We ran BEEF-vdW on rev-vdW-DF2 geometries on an ordered monolayer of the thiol C8H18S (R-SH → RS* + ½ H2, R = octyl) on clean RuAl(110) (3.19 molecules per nm², 2 per cell) (remark: this kind of calculation missed its lab check; r2SCAN+rVV10's magnetism here may be an artefact; such changes were mostly too negative) and found that its change in work function on coating is -0.94 eV.
We ran optB88-vdW on rev-vdW-DF2 geometries on an ordered monolayer of the alcohol C10H5F17O (R-OH → RO* + ½ H2, R = 1H,1H,2H,2H-perfluorodecyl) on clean Ta(110) single-crystal surface (2.61 molecules per nm², 1 per cell) (remark: this kind of calculation missed its lab check; such changes were mostly too negative; noisy by about 0.05 eV) and found that its change in work function on coating is -0.81 eV.
We ran r²SCAN+rVV10 on rev-vdW-DF2 geometries on an ordered monolayer of the phosphonic acid C12H11O3P (R-PO(OH)2 → RPO3H* + ½ H2, R = biphenyl-4-yl) on clean Co(0001) single-crystal surface (3.17 molecules per nm², 1 per cell) (remark: this kind of calculation missed its lab check; such changes were mostly too negative) and found that its change in work function on coating is -1.68 eV.
When an ordered monolayer of the phosphonic acid C12H11O3P (R-PO(OH)2 → RPO3H* + H*, R = biphenyl-4-yl, H* on a surface anion) on clean AlN(10-10) (4.32 molecules per nm², 2 per cell) is calculated with r²SCAN+rVV10 on rev-vdW-DF2 geometries (remark: this kind of calculation missed its lab check; such changes were mostly too negative; protons moved, so the layer isn't quite the equation's product; the molecules pull a cation off the surface, and may etch it), the change in work function on coating (the step in the vacuum level, with no band bending) is -1.42 eV.
We ran optB88-vdW on rev-vdW-DF2 geometries on an ordered monolayer of the carboxylic acid C8H8O2 (R-COOH → RCOO* + ½ H2, R = benzyl) on clean Cu(111) single-crystal surface (5.21 molecules per nm², 2 per cell) (remark: this kind of calculation missed its lab check; such changes were mostly too negative; noisy by about 0.05 eV) and found that its change in work function on coating is -0.75 eV.
When an ordered monolayer of C6H6O (R-OH → RO* + H*, R = phenyl, H* on a surface anion) on uncovered (110) surface of TiO2 with the rutile structure (5.23 molecules per nm², 2 per cell) is calculated with optB88-vdW on rev-vdW-DF2 geometries (remark: this kind of calculation missed its lab check; sensitive to the slab's thickness; such changes were mostly too negative; not every molecule is bonded to the surface; protons moved, so the layer isn't quite the equation's product), the change in work function on coating (the step in the vacuum level, with no band bending) is -1.37 eV.
We ran rev-vdW-DF2 on an ordered monolayer of the alcohol C18H38O (R-OH → RO* + ½ H2, R = octadecyl) on clean Ir(111) single-crystal surface (3.93 molecules per nm², 1 per cell) (remark: this kind of calculation missed its lab check; such changes were mostly too negative) and found that its change in work function on coating is -1.29 eV.
When an ordered monolayer of the alcohol C10H5F17O (R-OH → RO* + ½ H2, R = 1H,1H,2H,2H-perfluorodecyl) on clean Rh(111) single-crystal surface (2.3 molecules per nm², 1 per cell) is calculated with BEEF-vdW on rev-vdW-DF2 geometries (remark: this kind of calculation missed its lab check; such changes were mostly too negative), the change in work function on coating is 0.06 eV.